DFT results

hybrid DFT (HSE06) run on Ba2Mg3Si4 (space group P-1), Zr substituting for Ba (14-fold site), 1 in 8 finished: DOS within ~0.4 eV of EF = 0.276 states/eV per atom
hybrid DFT (HSE06) run on BaTiF6 (space group R-3m), (11-20) surface, 3.7 Å film finished: calculated smallest valence-to-conduction band gap at the same k-point = 7.114 eV
r2SCAN+SOC run on Sc₅MoN₆(010) (space group No. 12), 4.7 Å film finished: work function = 2.34 eV
DFT (r2SCAN) run on SrAl₂Te₄ (space group No. 97) finished: calculated smallest valence-to-conduction band gap at the same k-point = 1.985 eV
SG4 run on ZrSeTe (space group No. 8), two-dimensional (2D) nanosheet, 2 layers finished: DOS within ~0.2 eV of EF = 0.207 states/eV per atom
r2SCAN+rVV10 run on CrRu₂(100) (space group No. 12), 18.5 Å film finished: work function = 4.50 eV
DFT-PBEsol run on AuCu4MgZn3 (space group Fmm2) finished: ΔHf = -0.11 eV atom⁻¹
DFT-PBEsol run on Mn₂Ni₃Ge (space group No. 166), neutral vacant germanium site, 24-atom cell, from the pure elements finished: E_form = 2.71 eV
DFT-PBEsol run on BaPdSbO₆ (space group No. 149) finished: DOS within ~0.2 eV of EF = 0.847 states/eV per atom, polycrystalline shear modulus in the Voigt-Reuss-Hill approximation = 34.98 GPa, modulus of elasticity (Hill average) = 93.20 GPa, elastic stiffness coefficient c11 = 177.7 GPa, elastic stiffness coefficient c12 = 96.72 GPa, elastic stiffness coefficient c13 = 56.67 GPa
DFT (LDA) run on ZrAu(101) (space group No. 129), 12.2 Å film finished: work function = 4.78 eV
MACE-MPA-0 (machine-learned potential) run on ScAgZn₂ (space group No. 225), hafnium substituting for scandium, 1 in 8 finished: substitutional energy = 0.71 eV
revTPSS run on ordered Sn₀.₅Si₀.₅O₂ (space group No. 47) finished: volume per atom = 10.3 Å^3/atom
DFT (LDA) run on ZrIrNiAl(110) (space group No. 216), 6.6 Å film finished: work function = 3.98 eV
MS1 run on ScTi₂N₂(010) (space group No. 71), 6.2 Å film finished: DOS within ~0.2 eV of EF = 0.533 states/eV per atom
HSE12s run on Cs₂LiFeCl₆ (space group No. 225) (remark: not the ground state) finished: calculated energy gap = 3.39 eV
DFT (r2SCAN) run on HfCoSi (space group No. 129) finished: ΔHf = -0.78 eV atom⁻¹